{"compound": "Bi₂O₃", "space_group": "#206", "method": "r2SCAN+rVV10", "E_f [eV/atom]": -1.23, "experimental value": "Bi2O3 (P21/c): formation enthalpy = -573.9 kJ/mol"}
{"compound": "IrSF", "space_group": "P61", "method": "r2SCAN+rVV10", "theoretical density [g/cm3]": 8.48, "decomposition energy (negative if stable) [meV atom⁻¹]": -5, "cohesive energy (E_coh) [eV/atom]": 4.86}